First-principles data

Within r2SCAN+rVV10, a Ga dangling bond (backed by three N) near the interface of SiO2 on the polar faces of GaN (0.7 Å into the GaN from interface 1, the Ga face, (0001), of GaN against SiO2, total charge 0, reaction: among the atoms of Ga-H + HF, a step that breaks Ga-H and F-H and forms Ga-F, Ga-H and H-H) (remark: one path at one site in one model; a more direct path may be much lower; an end point may not be fully relaxed; r2SCAN's zero-point terms may not suit the hybrids; not checked against measurements) is found to have an energy of the transition state relative to the neutral passivated site alone and HF in the gas of -0.77 eV.
Within HISS, V_O with added F near the a-Al2O3/a-SiO2 interface (depth in a-SiO2 = 1.7 Å, relative to interface 1) (remark: one site in one model; includes a wider rearrangement of the stack; not checked against measurements) is found to have a binding energy (positive if bound) relative to a free F atom (Fermi level at the CBM of amorphous Al2O3) of 5.60 eV.
Within RPBE//r2SCAN+rVV10, the reaction Al(NMe2)2* + F* + HNMe2(g) → Al(NMe2)3* + HF(g) at a top Al atom (originally bonded to 5 F) on alpha-AlF3(11-20) (lateral cell area of 1.39 nm²) (remark: not checked against measurements; a state may be metastable) is found to have a reaction energy of the ligand's uptake of 2.42 eV.
An N atom (bonded to H, C and Si) of intact adsorbed SiH2(NHtBu)2 on bare Si(100), with buckled dimers (p(2×2)) (coverage 0.42 per nm²) was studied in PBEsol ΔSCF on r2SCAN+rVV10 geometries (remark: not checked against measurements; at best metastable, as a reacted form is lower), where its core-level N 1s binding-energy shift (relative to N bonded to H, C and Si in gaseous SiH2(NHtBu)2) equals -0.26 eV.
The reaction In-O + H2S → In-SH + H-O of one molecule with one In-O bond in glassy InGaZnO4 (averaged over 2 representative bonds) was studied in r2SCAN on r2SCAN+rVV10 geometries (remark: barely checked against measurements; a learned potential made the glass; probably about 0.2 eV too low, to judge by coupled cluster on molecules; the search is unsure in glasses with a metal; many such bonds gave no path; the molecule may have easier ways to react; at some sites the attacked bond doesn't fully break), where its transition-state energy (relative to the free gas and the empty glass) equals 3.69 eV.
a single Bi adatom on Mo(211) was studied in RPBE (remark: the same calculation in r2SCAN+rVV10 missed its lab check on barriers), where its hopping diffusion barrier in the easiest direction equals 0.365 eV, its hopping diffusion barrier in the second easiest direction equals 1.222 eV and its barrier for exchange with a surface atom equals 1.557 eV.
the elementary step SiH2Cl2* → SiH2Cl* + Cl* on NiSi(111) (Ni/Si termination) precovered with 6.9 Cl nm⁻² (simulation cell of 1.16 nm² in the surface plane) was studied in harmonic transition-state theory on r2SCAN+rVV10//rev-vdW-DF2 (remark: the same calculation in rev-vdW-DF2 missed its lab check on clean surfaces' barriers), where its log10 of the forward rate constant in s⁻¹ (200 °C) equals -1.7, its log10 of the forward rate constant in s⁻¹ (300 °C) equals 0.5, its log10 of the forward rate constant in s⁻¹ (400 °C) equals 2.0 and its log10 of the reaction probability per collision from the gas (300 °C, if the layer doesn't block it) equals -12.4.
The (Zr(Y)–Al(Y)) defect complex in cubic Y2O3 (most stable geometry for each charge state) was studied in hybrid DFT (HSE06) (remark: the supercell may bias an open shell's anisotropy; its two charges lie on unlike sites or axes; not checked against measurements), where its transition level above the valence band top at a hydrostatic volume change of -1.5% (+2/+1) equals 0.719 eV, its transition level above the valence band top at a hydrostatic volume change of +1.5% (+2/+1) equals 0.653 eV, its transition level above the valence band top at -2% biaxial strain in the (001) plane in the most favourable orientation (+2/+1) equals 0.751 eV, its transition level above the valence band top at +2% biaxial strain in the (001) plane in the most favourable orientation (+2/+1) equals 0.610 eV, its transition level above the valence band top at -1% strain under uniaxial stress along [110] in the most favourable orientation (+2/+1) equals 0.652 eV and its transition level above the valence band top at +1% strain under uniaxial stress along [110] in the most favourable orientation (+2/+1) equals 0.616 eV.
The (F(i)–F(i)) defect complex in wurtzite GaN (P63mc) (charge -2, Cs symmetry, atom: one of the defect's two F, with 3 Ga as neighbours) was studied in DFT (r2SCAN), where its on-site force constant (stiffest axis, with all other atoms held) equals 17.7 eV/Å², its on-site force constant (middle axis, with all other atoms held) equals 9.46 eV/Å² and its on-site force constant (softest axis, with all other atoms held) equals 6.70 eV/Å².
The reaction AlCl3(N2H4)2* + 3 H* (on O) → Al vacancy holding 3 H + AlCl3(N2H4)2(g) at a top Al atom (originally bonded to 3 O) on unmodified α-Al2O3(0001) surface (lateral cell area of 1.37 nm²) was studied in RPBE//r2SCAN+rVV10 (remark: not checked against measurements; a state may be metastable), where its desorption energy of the etch product equals 1.95 eV.
Within detailed balance with unit sticking on rev-vdW-DF2, AlH2(N,N'-dimethylacetamidinate) adsorbed on Ni(111) (Me-amd: N,N'-dimethylacetamidinate) (remark: this method missed its lab check on binding energies; some starts fell apart, so it may be short-lived) is found to have a log10 of the desorption rate constant in s⁻¹ (200 °C) of -2.5 and a log10 of the desorption rate constant in s⁻¹ (300 °C) of 1.4.
Within DFT (PBEsol), S segregated to the coincidence interface between Ru(0001) and N-terminated TaN(0001) in the WC structure (areal solute density 1/1.01 nm⁻², commensurate 16:13 surface cells, θ = 13.9°, ε(TaN) = 2.2%, 2.2%) (remark: the same calculation in r2SCAN missed its lab check; an idealized interface, with no sites tried inside the TaN; the fracture surfaces are metastable) is found to have a Rice-Wang change in the work of separation per solute atom (negative if embrittling) (solute on the Ru fracture surface) of -2.65 eV.